Simulation summary

With r2SCAN meta-GGA, we obtain for hexagonal LaCuSi (space group P63/mmc) a ΔE for the lowest-energy site swap of two unlike atoms of 0.79 eV.

With r2SCAN+rVV10, we obtain for Sc2GeSe (space group R-3m) (remark: another defect is cheaper) a ΔE for the lowest-energy site swap of two unlike atoms of 7.02 eV.

Calculations on cubic Sc6Ni16Si7 (space group Fm-3m) with r2SCAN meta-GGA yield a ΔE for the lowest-energy site swap of two unlike atoms of 1.30 eV.

Calculations on orthorhombic HgCdOSe (space group Pca21) with r2SCAN meta-GGA yield a ΔE for the lowest-energy site swap of two unlike atoms of 0.41 eV.

With r2SCAN meta-GGA, we obtain for rhombohedral Fe8Al (space group R-3) (elements: metals) a ΔE for the lowest-energy site swap of two unlike atoms of 0.03 eV.

Calculations on trigonal Sb4As2Se3 (space group P-3m1) (elements: metals) with r2SCAN+rVV10 yield a ΔE for the lowest-energy site swap of two unlike atoms of 0.11 eV.

With r2SCAN meta-GGA, we obtain for orthorhombic PdAl6 (space group Cmcm) a ΔE for the lowest-energy site swap of two unlike atoms of 0.04 eV.

With r2SCAN meta-GGA, we obtain for tetragonal FeCoPt2 (space group P4/mmm) a ΔE for the lowest-energy site swap of two unlike atoms of -0.29 eV.

Calculations on rhombohedral HgCd4O5 (space group R-3m) (elements: metals) with r2SCAN meta-GGA yield a ΔE for the lowest-energy site swap of two unlike atoms of 1.55 eV.

With r2SCAN meta-GGA, we obtain for tetragonal Fe2Ga5 (space group P4/mbm) (elements: metals) a ΔE for the lowest-energy site swap of two unlike atoms of 1.49 eV.

Calculations on monoclinic ZrTe4 (space group P21/m) (elements: metals) with r2SCAN meta-GGA yield a ΔE for the lowest-energy site swap of two unlike atoms of 2.09 eV.

Calculations on rhombohedral BiAs3 (space group R-3m) with r2SCAN meta-GGA yield a ΔE for the lowest-energy site swap of two unlike atoms of 0.22 eV.